DFT results

crystal  system  method  remark  barrier height referenced to the adsorbed state [eV]  apparent activation energy (TS relative to the separated reactants) [eV]  ΔE‡_rev (adsorbed products) [eV]  overall energy barrier including desorption (largest rise from any state to a later one) [eV]
Cl-passivated Si(111)  reaction H(g) + Cl* → HCl(g) (abstraction by a radical) at a surface Si atom, 1.15 nm² cell  HSE06-D3(BJ)//r2SCAN+rVV10  r2SCAN+rVV10 missed its lab check on barriers  0.35  0.33  0.98  0.35